First-principles data

compound  space group  system  theory  remark  result
Sn atom inserted into amorphous SiBCN containing 8% H  -  charge +2, mean over cells' lowest sites  r2SCAN  the glass is a bond-switching model; the guest binds to a flaw of the glass in some cells  q<sub>Bader</sub>(Sn) 1.24 e; total magnetic moment 0.0 μB
RuTi intermetallic  Pm-3m, No. 221  Sn<sub>Ru</sub>  r2SCAN  -  Sn Bader charge -0.73 e; local magnetic moment on Sn 0 μB; trace of the relaxation volume tensor 7.6 Å3; d<sub>min</sub>(Sn-Ti) 2.76 Å; d<sub>min</sub>(Sn-Ru) 3.05 Å
added Sn atom in a-NbN  -  relaxed from the largest voids, mean over sites  r2SCAN  a learned potential made the glass  QTAIM charge of Sn at the saddle point of the hop with the smallest migration barrier 0.23 e; Bader volume of Sn at the saddle point of the lowest-barrier hop 20.6 Å3; local magnetic moment of Sn at the transition state of the lowest-barrier jump 0 μB; minimum Sn–neighbour separation at the saddle point of the most facile hop 2.25 Å
hydroxyl-covered wurtzite-type ZnO(0001) bearing 5.6 bridge-bonded OH groups per square nanometer  -  Sn atom (in C2H7OSn; bonded to O and 2 C, and to O of the surface) of the adsorbed product of the step O-SnMe3* + H2O → O-SnMe2(OH)* + CH4 (earlier: SnMe4 binds at O-H and loses Me as CH4), coverage 0.92 per nm²  r²SCAN on r²SCAN+rVV10 geometries  the slab has an unscreened polarization field; the product may have lower forms  Sn Bader charge (ground state) 1.92 e; net Bader charge of the core-ionized tin atom, core-hole charge included 2.12 e; Bader electron gain ΔN of the adsorbate in response to core ionization (overestimates the transferred charge) 0.30
AlN(10-10), with one NH2 on each top Al and one H on each top N  -  Sn atom (in C6H18N3Sn; bonded to 3 N, and to 2 N of the surface) of the adsorbed product of the step N-H* + Sn(NMe2)4 → N-Sn(NMe2)3* + HNMe2, coverage 1.08 per nm²  r²SCAN on r²SCAN+rVV10 geometries  the product may have lower forms  Sn Bader charge (ground state) 2.14 e; net Bader charge of the core-ionized tin atom, core-hole charge included 2.34 e; Bader electron gain ΔN of the adsorbate in response to core ionization (overestimates the transferred charge) 0.30
an extra Sn atom in amorphous TiN  -  relaxed from the largest voids, mean over sites  r2SCAN  a learned potential made the glass  QTAIM charge of Sn at the saddle point of the hop with the smallest migration barrier -0.03 e